{"formula": "cesium lithium selenide CsLiSe", "sg": "P4/nmm", "xc": "r2SCAN", "magnetization M [μB/atom]": 0.00}
{"formula": "GdCuO3", "sg": "Pnma", "xc": "HSE06", "remark": "the magnetic order is undecided", "magnetization M [μB/atom]": 0.00}
{"formula": "magnesium mercury zinc selenide MgHgZn2Se4", "sg": "I-42m", "xc": "r2SCAN+rVV10", "magnetization M [μB/atom]": 0.00}
{"formula": "barium vanadium oxide Ba3VO6", "sg": "Cmc2_1", "xc": "r2SCAN+U", "remark": "the magnetic order is undecided", "magnetization M [μB/atom]": 0.10}
{"formula": "BiPd2SbS2", "sg": "P2_1", "xc": "r2SCAN+rVV10", "magnetization M [μB/atom]": 0.00}
{"formula": "baddeleyite-type NbON", "xc": "r2SCAN", "magnetization M [μB/atom]": 0.00}
{"formula": "Zr4Ga2S", "sg": "C2/m", "xc": "r2SCAN", "magnetization M [μB/atom]": 0.00}
{"formula": "yttrium magnesium vanadium oxide YMg3V4O12", "sg": "P1", "xc": "r2SCAN", "magnetization M [μB/atom]": 0.15}
{"formula": "Cs8AgCu16V7Se32", "sg": "P1", "xc": "r2SCAN+rVV10", "remark": "the magnetic order is undecided", "magnetization M [μB/atom]": 0.03}
{"formula": "Hf-W-Ru compound HfW15Ru48", "sg": "Fmm2", "xc": "r2SCAN", "magnetization M [μB/atom]": 0.00}
{"formula": "KGaGeSe4", "sg": "Pnnm", "xc": "r2SCAN+rVV10", "magnetization M [μB/atom]": 0.00}
{"formula": "Sc4Si2N", "sg": "I4/mmm", "xc": "r2SCAN", "remark": "the magnetic order is undecided", "magnetization M [μB/atom]": 0.10}